potassium protactinium arsenide (KPaAs2) in R-3m, rhombohedral (at a temperature of 300 K) was studied in r²SCAN+rVV10, where its median speed of the phonons responsible for heat conduction along the easiest heat-flow direction equals 1.5 km/s and its median τ_ph (heat carriers, highest-κ direction) equals 21 ps. silver cadmium indium sulfide (AgCdInS3) in Cm, monoclinic was studied in r²SCAN+rVV10 and r²SCAN, where its elastic constant C44 equals 17.3 GPa, its elastic constant C55 equals 15.1 GPa, its elastic constant C66 equals 9.2 GPa, its elastic constant C15 equals -2.1 GPa, its elastic constant C25 equals -5.4 GPa and its elastic constant C35 equals 6.9 GPa. Ba2Sr(BO3)2 in C2/m, monoclinic (at a temperature of 300 K) was studied in DFT (r2SCAN), where its median MFP of heat-carrying phonons equals 20 nm, its median v_g (heat carriers) equals 2.5 km/s and its thermal-conductivity-weighted median phonon lifetime equals 6.2 ps. Within DFT (r2SCAN), TlF3 in Pnma is found to have an rms displacement of Tl along the a axis at 298 K of 0.074 Å, an rms vibrational amplitude of Tl in the b direction at 298 K of 0.089 Å, an rms thermal displacement of Tl atoms parallel to c at 298 K of 0.090 Å, an rms displacement of F along the a axis at 298 K of 0.107 Å, an rms vibrational amplitude of F in the b direction at 298 K of 0.112 Å and an rms thermal displacement of F atoms parallel to c at 298 K of 0.114 Å.